First-principles data

monoclinic W2InCuO8 in C2/c, T/K = 600
functional: r2SCAN
lattice thermal conductivity: 1.9 W/(m K)
isotopically pure lattice thermal conductivity: 1.9 W/(m K)
lattice thermal conductivity in 100 nm grains: 1.7 W/(m K)
lattice thermal diffusivity: 0.58 mm²/s
isochoric heat capacity: 3.29 MJ/(m³ K)
heat capacity weighted anharmonic linewidth percent of frequency: 5.5